crystal; space group; case; method; remark; result; lab value
In3Au4Sb3Bi2; Cm; neutral Au vacancy (next to 3 Bi and 5 Sb), 36-atom cell, from the pure elements; TM; doubtful: it includes the strain energy of another functional's geometry; energy of formation 0.45 eV; -
AgCuTeO; P4/nmm; (100) surface, 5.6 Å film; SG4; doubtful; DOS within ~0.2 eV of E_F 0.647 states/eV per atom; -
Ti2CSb; R-3m; N substituting for C, site fraction 1/7; r²SCAN+SOC; -; DOS within ~0.4 eV of E_F 0.790 states/eV per atom; -
(110) InRh5Ta4 surface; P4/mmm; 6.1 Å thin film; HSE12s; -; work function Φ 4.44 eV; -
L12 TiPt3; Pm-3m; Si substituting for Pt, 1 in 24; GGA-PBEsol; doubtful; DOS within ~0.4 eV of E_F 0.930 states/eV per atom; -
LuBiO2; R-3m; (11-20) surface, 5.1 Å film; GGA-PBEsol; -; surface formation energy 1.05 J m-2; -
(10-10) Rh2BaSb surface; R-3m; 3.9 Å thin film; r²SCAN; -; "nearest-neighbor distance averaged over all atoms 2.717 angstrom; slab thickness between the outermost nuclei 4.069 angstrom; minimum nearest-neighbour distance 2.535 angstrom"; -
Pt4Se3S; Pm-3m; -; SevenNet-l3i5 (machine-learned potential); -; "modulus of rigidity (Hill average) 33.10 GPa; E_Hill 91.95 GPa; largest normal-mode wavenumber at the simulation cell's Brillouin-zone center 148.9 1/cm; ν_H 0.389; isotropic aggregate V_P 3.892 km s⁻¹; polycrystalline transverse sound velocity 1.660 km s⁻¹"; -
(11-20) SrBaCl4 surface; R-3m; 10.0 Å thin film; r²SCAN; -; IP 6.51 eV; -
IrAlO4; I41md; neutral N interstitial, 48-atom cell, from the pure elements; PET-MAD-S 1.6 (machine-learned potential); doubtful; energy of formation 3.90 eV; -
Ba3NaSbO6; R-3c; neutral Ba vacancy, cell size N_atoms = 44; optPBE-vdW; -; "net spin magnetic moment per cell 2 μ_B; maximum local spin moment 0.120 μ_B"; -
Sr6Mg2N; Fm-3m; neutral Sr-on-Mg antisite, 36-atom cell, from the pure elements; HSE; doubtful: it includes the strain energy of another functional's geometry; energy of formation 0.82 eV; -
rock-salt cadmium(II) telluride; Fm-3m; -; r²SCAN; -; "589 nm reflectivity 38.31 %; refractive index n (λ = 589 nm) 4.120; extinction coefficient κ (λ = 589 nm) 0.707; refractive index n (λ = 193 nm) 1.113"; CdTe (F-43m): refractive index = 2.69 (single crystal, typical value)
TaNb3Zr2Ge4; Pm; -; DFT-LDA; -; calculated band gap 0.00 eV; -
GaHfS; P4/nmm; neutral interstitial S, 48-atom cell, chemical potentials of the pure elements; r²SCAN; -; energy of formation 1.37 eV; -
Al4PtCo3; Im-3m; -; EAM (force field); -; V/N 13.3 Å^3/atom; -